## hydroxylated α-Al2O3(0001) termination with 15.3 μ-OH/nm², C atom (in C8H17Cu2N2; bonded to 2 N and C) of the adsorbed product of the step O-H* + [Cu(iPr-amd)]2 → O-Cu2(iPr-amd)* + HiPr-amd (iPr-amd = N,N'-diisopropylacetamidinato), coverage 0.73 per nm²
PBEsol ΔSCF on r²SCAN+rVV10 geometries results
remark: not checked against measurements; the product may have lower forms; less sure, as electrons probably drifted into a level that the hole pulls down
core-level C 1s binding-energy shift (relative to C bonded to 2 N and C in gaseous [Cu(iPr-amd)]2): -0.70 eV

## pristine molybdenum (110) substrate, B atom (bonded to 3 H, and to 3 Mo of the surface) of intact adsorbed BH3, coverage 0.89 per nm²
r²SCAN ΔSCF on r²SCAN+rVV10 geometries results
remark: not checked against measurements
work-function-corrected B 1s binding energy shift vs. B with 3 bonded H neighbours in BH3 vapour (Φ of the adsorbate-free surface added): -4.87 eV
initial-state B 1s binding energy shift (vs. B bound to 3 H in gaseous BH3, work function of the adsorbate-free surface added): 0.25 eV
final-state (FS) term of the B 1s CLS (ref. B bound to 3 H in BH3 gas, adsorbate-free surface WF added): -5.12 eV

## Rh (rhodium) in Fm-3m, decohesion at a (111) layer of calcium atoms substituting for rhodium, 4.0 Ca per nm² or 1 per 4 primitive cells of the plane, neutral cell, cut between atomic planes 2.19 Å apart
DFT-r2SCAN results
remark: this method missed its lab check; r2SCAN probably overstates the clean faces' magnetism
relaxed ΔW_sep per Ca atom (bulk-to-surface E_seg, negative if embrittling): -1.87 eV
relaxed (W_sep − W_sep,pure)/W_sep,pure: -26.3 %

## wurtzite aluminum nitride, Be_Al-Sc_Al associate, charge 0, spin 1/2, about C1 symmetry, nucleus: N with 4 Al at 1.89 to 1.90 Å, 2.88 Å from the atom with the most spin
r²SCAN on HSE06 geometries results
¹⁴N quadrupole coupling constant e²qQ/h: 0.24 MHz
Voronoi spin population of the atom: 0.049 electrons